Calculated properties

- diamond(111), with one H on each top C atom, reaction C-H* + HfCl4 → C-HfCl3* + HCl (ligand exchange on a hydrogen-ended surface), periodic surface cell, 0.88 nm²: r²SCAN+rVV10 formed Hf-C bond length in the final state (FS) 2.31 Å